Computed values

the Pt-Al compound PtAl (P4/mmm, #123) was studied in DFT (LDA), where its density of states within about 0.2 eV of the Fermi level equals 0.360 states/eV per atom and its mean Fermi velocity equals 8.570 10⁵ m/s. The (110) surface of FeAl (Pm-3m) (8.1 Å film) was studied in DFT-PBE, where its density of states within about 0.2 eV of the Fermi level equals 0.928 states/eV per atom, its spin polarisation near the Fermi level equals -57.00 % and its largest spin moment on one atom equals 2.060 μB. Within RPBE, the (100) surface of IrPdGe (P4/nmm) (7.7 Å film) is found to have a density of states within about 0.2 eV of the Fermi level of 0.675 states/eV per atom. Within DFT-PBE, a (010) slab of PbGeO4 (t_film ≈ 10 Å, surface ∥ parent {110}_tet, S replacing the outermost O) is found to have a density of states within about 0.2 eV of the Fermi level of 0.178 states/eV per atom. Within DFT-PBE, a (11-20) slab of Al2CS (R-3m, #166) (4.8-Å-thick slab) is found to have a density of states within about 0.2 eV of the Fermi level of 0.257 states/eV per atom. Within DFT-PBEsol, a (110) slab of Ni-Al compound NiAl (ca. 8 Å thick, outermost aluminum exchanged for gallium) is found to have a density of states within about 0.2 eV of the Fermi level of 0.536 states/eV per atom. A (001) slab of titanium silicide TiSi2 (ca. 8 Å thick, outermost titanium exchanged for hafnium) was studied in DFT-r2SCAN, where its density of states within about 0.2 eV of the Fermi level equals 0.478 states/eV per atom. A (100) slab of mercury lithium telluride HgLiTe (Pnma, #62) (15.7-Å-thick slab) was studied in DFT-r2SCAN (remark: doubtful: the cells may differ in a second way, such as a distortion that only some of them made, so their differences needn't come from the stated change), where its density of states within about 0.2 eV of the Fermi level equals 0.225 states/eV per atom.